With DFT-PBEsol, we obtain for Fe₂LuYCGe₂ in Cm, #8 an average volume per atom of 15.2 A^3/atom.